Computed values

We ran r²SCAN molecular dynamics on the recoil ejection of W from the surface of pristine W(110) after an uptake of 3.5 H atoms nm⁻² (W kicked along the outward surface normal with 11.21 eV, bonded by 10 W-W and 1 W-H bonds, 1.06 Å beneath the topmost atom, 0.85 nm² supercell, T = 0 K, single trajectory) and found that its height of the W atom above its initial position at 16.19 fs is 0.54 Å, its height of the W atom above its initial position at 31.59 fs is 1.02 Å, its height of the W atom above its initial position at 49.19 fs is 1.52 Å, its height of the W atom above its initial position at 68.99 fs is 2.00 Å, its height of the W atom above its initial position at 94.83 fs is 2.53 Å and its height of the W atom above its initial position at 124.83 fs is 3.02 Å.